bare W(110) slab, reaction HfI4 → HfI3* + I* at a full inhibitor layer of aniline (bound by aniline → C6H6N* + ½ H2; 2.7 per nm²), less one molecule per cell,, lateral cell area: 1.48 nm²; r2SCAN+rVV10; reacting Hf–I bond distance at the saddle point: 4.65 Å; reacting Hf–W bond distance at the saddle point: 2.79 Å; reacting I–W bond distance at the saddle point: 2.73 Å